DFT results

| Formula | Space group | System | Method | Remark | Result |
|---|---|---|---|---|---|
| the third transition state in the aqueous cleavage of the Si-N bond of Si(NH2)2-NH in the ring Si(NH2)2NH(SiH2NH)3 (a cluster model of silicon nitride) by F⁻ | - | 3 further explicit waters, etchant at 1 mol/L, associative path; at this point: Si-N breaks | ωB97M-V/SMD//B3LYP-D4 | - | Si-N Wiberg bond order (bond to the leaving group) 0.16; intrinsic atomic orbital charge on the central Si 1.80 e; intrinsic atomic orbital charge on the leaving N -1.01 e |
| bare monoclinic-phase ZrO2 (-111) substrate | - | Cl atom (bonded to Si) of intact adsorbed SiHCl3, surface concentration Γ = 0.75 nm⁻² | HSE06 ΔSCF on r²SCAN+rVV10 geometries | not checked against measurements; at best metastable, as a reacted form is lower | core-level Cl 2p3/2 binding-energy shift (relative to Cl bonded to Si in gaseous SiHCl3) -2.44 eV |
| α-Al2O3 | R-3c | Si on Al's site next to interstitial O, charge 0, spin 1/2, about C1 symmetry, nucleus: O with 3 Al at 1.85 to 2.16 Å and 2 O at 1.89 to 2.08 Å, part of the defect and with the most spin | HSE06 hybrid DFT | this charge is never the stable one | principal ¹⁷O hyperfine value (smallest in size) 11.5 MHz; principal ¹⁷O hyperfine value (middle in size) 11.9 MHz; principal ¹⁷O hyperfine value (largest in size) -246 MHz; core-polarization part of the isotropic ¹⁷O hyperfine coupling 72.3 MHz |
| non-crystalline In-Zn oxide of metal composition In:Zn = 1:5 | - | O atom (bonded to 4 Zn; 3.28 Å from the defect) at interstitial H (charge -1; as H on metal; nearest metals Zn at 1.7 Å, In at 1.9 Å, Zn at 2.7 Å, Zn at 2.8 Å and Zn at 3.0 Å) | r2SCAN meta-GGA | not checked against measurements; a learned potential made the glass; usually not the lowest form at this charge; includes a lasting rearrangement of the glass; without the cell's charged background, about 0.2 eV higher per unit of positive charge; with the core hole its sign may differ | initial-state O 1s binding-energy shift (relative to its element's mean in the defect-free film) 0.08 eV; initial-state O 1s binding-energy shift (relative to the same atom without the defect) 0.17 eV |